First-principles data

Sr2MgBN3 (P4/mmm) | DFT (LDA) | effective mass of electrons: 0.21 mₑ
ordered Mg0.2Cd0.8S (I-4) | DFT (PBEsol) | effective mass of electrons: 0.16 mₑ
LiCuTe (F-43m) | DFT (PBEsol) | effective mass of electrons: 0.13 mₑ
NaPSe2 (R3m) | hybrid DFT (HSE06) | effective mass of electrons: 0.16 mₑ
MgZn2Cl6 (C2/m) | PBEsol+D3(BJ) | effective mass of electrons: 0.80 mₑ
CsSnCl3 (I4/mcm) | DFT (LDA) | effective mass of electrons: 0.13 mₑ
RbNaZnS2 (C2/c) | DFT (PBEsol) | effective mass of electrons: 0.26 mₑ
KCdF2Br (P4/mmm) | SCAN+rVV10 | effective mass of electrons: 0.36 mₑ
Mo2Se3Te (P-6m2) | DFT (PBEsol) | effective mass of electrons: 0.71 mₑ
Cs3NbSe3Te (R3m) | DFT (PBEsol) | effective mass of electrons: 1.12 mₑ
YHTe2 (P2_1/m) | rVV10 | effective mass of electrons: 0.58 mₑ
AgPbAsO4 (P-1) | DFT (PBEsol) (remark: doubtful) | effective mass of electrons: 0.80 mₑ
ZrHf2S2Se4 (C2/m) | hybrid DFT (HSE06) (remark: doubtful) | effective mass of electrons: 0.51 mₑ
ordered In0.5Ga0.5Te0.25Se0.5S0.25 (Cm) | rVV10 (remark: doubtful: the gap is so narrow that the bands may be inverted) | effective mass of electrons: 0.14 mₑ
ordered AlSBr0.5I0.5 (Pmm2) | r2SCAN+D3(BJ) (remark: doubtful) | effective mass of electrons: 0.43 mₑ
ordered InP0.25As0.5Sb0.25 (P-4m2) | hybrid DFT (HSE06) | effective mass of electrons: 0.03 mₑ